DFT results

HSE06 predicts that Y2Hf3N6 in No. 12 has a net magnetization of 0.00 μ_B/atom.

HSE06 gives SiP in P63/mmc a net magnetization of 0.00 μ_B/atom.

r2SCAN gives Pt3PbSn5 in No. 64 a net magnetization of 0.00 μ_B/atom.

r2SCAN+rVV10 gives Ti2TaFe6AlSi2 in No. 71 a net magnetization of 0.00 μ_B/atom.

r2SCAN gives LuSnF7 in No. 14 a net magnetization of 0.00 μ_B/atom.

r2SCAN+U gives Ba4La2Fe3GaO12F2 in No. 51 (remark: the magnetic order is undecided) a net magnetization of 0.00 μ_B/atom.

r2SCAN gives Ni7Pt4Zn2In3N2 in No. 123 a net magnetization of 0.00 μ_B/atom.

r2SCAN gives CsHf8Zr4N16 in No. 166 a net magnetization of 0.00 μ_B/atom.